[TASK] oxygen vacancy with incorporated nitrogen near the interface between amorphous ZrO2 and the amorphous Al2O3 beneath it, in the amorphous Al2O3, 0.1 Å away from interface 1 (remark: one site in one model; the same calculation in HSE06 missed its lab check): transition level above valence band of amorphous ZrO2 (+2/0) = 1.23 eV, transition level above valence band of amorphous ZrO2 (0/-1) = 1.47 eV